First-principles data

ZrSnS<sub>3</sub>Te (P3m1, #156)
functional: rVV10
E<sub>form</sub>: -0.88 eV/atom

HfFeIrGa (F-43m, #216)
functional: HSE06
E<sub>form</sub>: -0.53 eV/atom

Ta<sub>3</sub>ZrN<sub>4</sub> (P-6m2, #187)
functional: PET-MAD-S 1.6 (machine-learned potential)
E<sub>form</sub>: -1.43 eV/atom

Cs<sub>2</sub>Ga<sub>2</sub>As<sub>2</sub>O (C2/m, #12)
functional: PBEsol+D3
E<sub>form</sub>: -0.88 eV/atom